Simulation summary

Compound  Symmetry  Case  Method  Remark  Result
Mo2 S1 Te7 V2  P3m1, No. 156  Fe_V defect (6-fold site), 1 in 6  PET-OMat-S (machine-learned potential)  doubtful: it includes the strain energy of another functional's geometry  ΔE_sub 0.63 eV
Fe2 Ni5  C2/c, No. 15  -  GGA-PBEsol  -  lowest q = 0 optical phonon frequency ν_opt (minus sign if imaginary) 139.4 cm⁻¹
Fe4 Ni5 Pt3  Amm2, No. 38  -  r²SCAN  -  density of electronic states g(E) within roughly 0.4 eV on either side of the Fermi level 0.706 states/eV per atom; near-E_F spin polarization -63.14 %; largest atomic spin magnetic moment 3.304 μB
Nb1 O4 V1  Pmma, No. 51  neutral v_O defect (next to 2 Nb and 1 V), 24-atom cell, from the pure elements  mBEEF  doubtful: it includes the strain energy of another functional's geometry  formation energy 5.75 eV
Cu4 K8 Ra1 Rb11 Sb8  R3m, No. 160  -  GGA-PBEsol  -  lattice parameter a 12.02 Å; lattice constant c 28.36 Å
Ga2 In6 S2 Se3 Te3  Cm, No. 8  -  PBEsol+D3  doubtful: it includes the strain energy of another functional's geometry  E_form -0.44 eV per atom
P3 Pd2 Pt2 Sr2  I-4m2, No. 119  -  r²SCAN  -  volume 18.9 Å^3/atom
ZrTi3Mn2  P4/mmm  V substituting for Mn, 1 in 8  GGA-PBEsol  -  ΔE_sub 0.98 eV
Fe4 Ir1(110)  I4/m, No. 87  9.1 Å film  PBEsol+DMFT  -  maximum dynamically screened moment of a d shell in the paramagnetic state 2.721 μB; largest instantaneous d-shell magnetic moment 2.888 μB
Ba1 Cs1 H6 Ir1  F-43m, No. 216  Sn_Ir defect, 1 in 8  HSE  -  computed widest DOS gap near the Fermi level E_F 3.322 eV; computed HOMO-LUMO energy gap ΔE_HL 0.558 eV; total spin moment per cell 1 μB; largest atomic spin magnetic moment 0.031 μB
Y2Al3  Cmcm  -  r²SCAN  -  density of electronic states g(E) within roughly 0.4 eV on either side of the Fermi level 0.614 states/eV per atom
RhRu6  C2/m  -  HSE  -  density of electronic states g(E) within roughly 0.4 eV on either side of the Fermi level 0.828 states/eV per atom
W  -  Pb_W defect, 1 in 54  MS0  doubtful: it includes the strain energy of another functional's geometry  ΔE_sub 2.99 eV
Co1 Fe7  P-6m2, No. 187  -  SevenNet-l3i5 (machine-learned potential)  -  stiffness matrix element C44 98.60 GPa; Hill-averaged Poisson ratio 0.301; v_L (polycrystal) 6.582 km/s; polycrystalline shear wave velocity 3.509 km/s; Θ_D (elastic) 527.6 K
Mg4IrPtSi2  P-6m2  -  r²SCAN  -  density of electronic states g(E) within roughly 0.2 eV on either side of the Fermi level 0.149 states/eV per atom
Bi2 Hf1 Mg1 Pt2  Fdd2, No. 43  neutral Mg_Pt defect, 24-atom cell, from the pure elements  PET-OMat-S (machine-learned potential)  -  formation energy 3.26 eV